Simulation summary

amorphous oxide with a metal composition of In:Ga:Zn = 2:1:3, O atom (bonded to 4 Zn at 1.88 to 1.99 Å), defect-free, quenched sample 6
functional: r2SCAN with semicore states
remark: such values missed their lab check; a learned potential made the glass
¹⁷O quadrupole coupling C_Q (eQV_zz/h): 1.54 MHz

amorphous oxide with a metal composition of In:Ga:Zn = 5:1:6, O atom (bonded to 4 In at 2.02 to 2.58 Å), defect-free, quenched sample 6
functional: r2SCAN with semicore states
remark: such values missed their lab check; a learned potential made the glass
¹⁷O quadrupole coupling C_Q (eQV_zz/h): 3.50 MHz

In-Zn-O in the amorphous phase (In:Zn at. ratio 2:1), O atom (neighbours In at 2.10 Å (which has 3 O), In at 2.10 Å (5 O), In at 2.24 Å (6 O); 2.3 Å from the defect) at an O vacancy (charge 0; the missing O was bonded to 4 In; nearest metals In at 1.4 Å, In at 2.0 Å, In at 2.4 Å, In at 2.8 Å and Zn at 3.7 Å)
functional: r2SCAN meta-GGA
remark: such values missed their lab check; a learned potential made the glass
¹⁷O quadrupole coupling C_Q (eQV_zz/h): 5.24 MHz
electric-field-gradient (EFG) asymmetry η: 0.33

amorphous In-Ga-Zn oxide (In:Ga:Zn = 1:4:1), O atom (bonded to 1 In, 2 Ga and 1 Zn; 2.98 Å from the defect) at an O vacancy holding two H (charge 0; as two H on metals; the missing O was bonded to 1 In, 1 Ga and 1 Zn; nearest metals Zn at 2.1 Å, Ga at 2.2 Å, In at 2.6 Å, Ga at 2.8 Å and Zn at 3.1 Å)
functional: LAK on r2SCAN geometries
remark: such values missed their lab check; a learned potential made the glass
¹⁷O quadrupole coupling C_Q (eQV_zz/h): 2.54 MHz

Ga-Zn-O in the amorphous phase (Ga:Zn at. ratio 5:1), O atom (bonded to 3 Ga; 3.04 Å from the defect) at interstitial H (charge -1; as H on metal; nearest metals Zn at 1.7 Å, Ga at 1.7 Å, Ga at 2.6 Å, Ga at 2.6 Å and Ga at 3.3 Å)
functional: r2SCAN meta-GGA
remark: such values missed their lab check; a learned potential made the glass; usually not the lowest form at this charge
¹⁷O quadrupole coupling C_Q (eQV_zz/h): 6.08 MHz
electric-field-gradient (EFG) asymmetry η: 0.22

In-Zn-O in the amorphous phase (In:Zn at. ratio 1:3), O atom (bonded to 1 In and 3 Zn; to 2 In and 2 Zn without the defect; 3.86 Å from the defect) at interstitial H (charge -1; as a hydroxyl; nearest metals Zn at 2.4 Å, Zn at 2.9 Å, In at 2.9 Å, Zn at 2.9 Å and In at 3.0 Å)
functional: LAK on r2SCAN geometries
remark: such values missed their lab check; a learned potential made the glass; it may ionize in a larger cell; metals trap two of the electrons, and in HSE06 such forms are almost never as stable as charge +1; includes a lasting rearrangement of the glass; the sign means little, as η is near 1
¹⁷O quadrupole coupling C_Q (eQV_zz/h): 2.81 MHz

amorphous In-Ga oxide (In:Ga = 2:1), O atom (bonded to 2 In and 2 Ga; to 2 In and 1 Ga without the defect; 3.62 Å from the defect) at interstitial H (charge +1; as a hydroxyl; nearest metals Ga at 2.4 Å, In at 2.6 Å, Ga at 2.9 Å, In at 2.9 Å and In at 3.1 Å)
functional: r2SCAN meta-GGA
remark: such values missed their lab check; a learned potential made the glass
¹⁷O quadrupole coupling C_Q (eQV_zz/h): -3.63 MHz
electric-field-gradient (EFG) asymmetry η: 0.64

amorphous oxide with a metal composition of In:Ga:Zn = 4:1:1, O atom (bonded to 3 In and 1 Ga; 3.18 Å from the defect) at an O vacancy holding one H (charge +1; as H on metal; the missing O was bonded to 3 In; nearest metals In at 2.1 Å, In at 2.2 Å, In at 2.9 Å, In at 3.7 Å and In at 3.7 Å)
functional: HSE06 on r2SCAN geometries
remark: such values missed their lab check; a learned potential made the glass
¹⁷O quadrupole coupling C_Q (eQV_zz/h): -3.24 MHz

In-Ga-O in the amorphous phase (In:Ga at. ratio 1:5), O atom (bonded to 2 In and 1 Ga; 2.96 Å from the defect) at an O vacancy holding one H (charge -1; as H on metal; the missing O was bonded to 1 In and 2 Ga; nearest metals Ga at 1.3 Å, Ga at 2.0 Å, In at 2.2 Å, Ga at 3.5 Å and Ga at 3.6 Å)
functional: LAK on r2SCAN geometries
remark: such values missed their lab check; a learned potential made the glass; metals trap two of the electrons, and in HSE06 such forms are almost never as stable as charge +1
¹⁷O quadrupole coupling C_Q (eQV_zz/h): 5.16 MHz

amorphous In-Ga-Zn oxide (In:Ga:Zn = 3:1:2), O atom (bonded to 3 In and 1 Zn; 3.24 Å from the defect) at interstitial H (charge +1; as a hydroxyl; nearest metals In at 2.4 Å, In at 2.4 Å, Ga at 2.4 Å, Zn at 2.6 Å and Zn at 3.2 Å)
functional: LAK on r2SCAN geometries
remark: such values missed their lab check; a learned potential made the glass
¹⁷O quadrupole coupling C_Q (eQV_zz/h): -1.38 MHz

amorphous oxide with a metal composition of In:Ga:Zn = 3:2:1, O atom (bonded to 3 In; 3.81 Å from the defect) at interstitial H (charge +1; as a hydroxyl; nearest metals Zn at 2.4 Å, Ga at 2.5 Å, Zn at 2.5 Å, In at 2.9 Å and In at 3.1 Å)
functional: HSE06 on r2SCAN geometries
remark: such values missed their lab check; a learned potential made the glass
¹⁷O quadrupole coupling C_Q (eQV_zz/h): 4.95 MHz

In-Zn-O in the amorphous phase (In:Zn at. ratio 5:1), O atom (bonded to 3 In; 3.79 Å from the defect) at an O vacancy holding one H (charge -1; as H on metal; the missing O was bonded to 3 In; nearest metals In at 1.7 Å, In at 1.9 Å, In at 2.3 Å, Zn at 3.0 Å and In at 3.8 Å)
functional: HSE06 on r2SCAN geometries
remark: such values missed their lab check; a learned potential made the glass; it may ionize in a larger cell; metals trap two of the electrons, and in HSE06 such forms are almost never as stable as charge +1
¹⁷O quadrupole coupling C_Q (eQV_zz/h): 4.65 MHz

amorphous Ga2O3, O atom (bonded to 3 Ga; 2.74 Å from the defect) at an O vacancy holding one H (charge -1; as H on metal; the missing O was bonded to 3 Ga; nearest metals Ga at 2.0 Å, Ga at 2.0 Å, Ga at 2.6 Å, Ga at 2.7 Å and Ga at 3.0 Å)
functional: HSE06 on r2SCAN geometries
remark: such values missed their lab check; a learned potential made the glass; metals trap two of the electrons
¹⁷O quadrupole coupling C_Q (eQV_zz/h): 5.65 MHz

amorphous oxide with a metal composition of In:Ga:Zn = 3:1:1, O atom (bonded to 4 In; 3.56 Å from the defect) at an O vacancy (charge 0; the missing O was bonded to 1 In and 2 Ga; nearest metals In at 1.5 Å, Ga at 1.6 Å, Ga at 2.4 Å, Zn at 2.7 Å and In at 3.4 Å)
functional: HSE06 on r2SCAN geometries
remark: such values missed their lab check; a learned potential made the glass
¹⁷O quadrupole coupling C_Q (eQV_zz/h): 1.40 MHz

Ga-Zn-O in the amorphous phase (Ga:Zn at. ratio 1:5), O atom (bonded to 4 Zn; 3.21 Å from the defect) at an O vacancy holding two H (charge +2; as one H on metal and a hydroxyl; the missing O was bonded to 1 Ga and 3 Zn; nearest metals Ga at 1.8 Å, Zn at 1.9 Å, Zn at 2.5 Å, Ga at 3.2 Å and Zn at 3.2 Å)
functional: LAK on r2SCAN geometries
remark: such values missed their lab check; a learned potential made the glass
¹⁷O quadrupole coupling C_Q (eQV_zz/h): -0.92 MHz

amorphous oxide with a metal composition of In:Ga:Zn = 2:3:1, O atom (neighbours Ga at 1.88 Å (which has 4 O), In at 2.13 Å (5 O), In at 2.17 Å (6 O); 2.78 Å from the defect) at an O vacancy (charge +2; the missing O was bonded to 2 In, 1 Ga and 1 Zn; nearest metals In at 2.0 Å, Zn at 2.0 Å, In at 2.4 Å, Ga at 2.6 Å and Ga at 3.6 Å)
functional: r2SCAN meta-GGA
remark: such values missed their lab check; a learned potential made the glass
¹⁷O quadrupole coupling C_Q (eQV_zz/h): 4.45 MHz
electric-field-gradient (EFG) asymmetry η: 0.07